First-principles data

tetragonal ScZrIn(100) slab (I4mm, no. 107), 6.6 Å thick layer | DFT (r2SCAN) | workfunction 3.37 eV
rhombohedral Sb2SSe2 (R3m, no. 160), two-dimensional (2D) nanosheet, 2 monolayers | TASK (remark: doubtful) | conduction band minimum below the vacuum level 4.94 eV
cubic SrPo (Fm-3m, no. 225), As dopant on a Po site, 1 out of 16 | TM | calculated max. energy gap near E_F 1.502 eV | calculated energy of the lowest unoccupied state relative to the highest occupied state 0.000 eV
wurtzite MgTe (P63mc, no. 186) | r²SCAN+rVV10 | calculated max. energy gap near E_F 3.159 eV | calculated energy of the lowest unoccupied state relative to the highest occupied state 3.159 eV [measured: band gap = 3.49 eV (β, wurtzite, direct)]
rhombohedral SrPd2Al (R-3m, no. 166), La dopant on a Sr site, 1 out of 8 | DFT (r2SCAN) | density of states within about 0.4 eV of the Fermi energy 0.428 states/eV per atom
cubic La2Zr2O7 (Fd-3m, no. 227), Sc dopant on a La site, 1 out of 8 | hybrid DFT (HSE06) (remark: doubtful: the result may have an error that comes from the set-up or the analysis) | average of the 8 shortest interatomic distances from the doping site 2.545 angstrom
monoclinic Hf3PtS4Se4 (Cm, no. 8), neutral S vacancy defect (site 1 of 4), 24-atom supercell, referenced to the pure elements | r²SCAN+D3(BJ) | formation energy E_f 1.97 eV
tetragonal PtCuGa4 (P4/mmm, no. 123) | DFT (r2SCAN) | formation energy per atom -0.37 eV atom⁻¹